Simulation summary

When Pt2Sn3 (space group P2_1/m) ((010)-plane biaxial strain: +3%) is calculated with DFT-r2SCAN, the density of states within about 0.2 eV of the Fermi level is 0.352 states/eV per atom, the energy relative to the unstrained cell is 12.12 meV/atom and the mean in-plane stress, positive in tension is 2.991 GPa.